Calculated properties

compound  symmetry  system  functional  calculated Eg [eV]
Zr₂Cu₂GeSiAs₂  No. 115  -  DFT (PBEsol)  0.00
Ta4AlW5  P4/mmm  +1% biaxial strain in the (001) plane  HSE06 hybrid DFT  0.00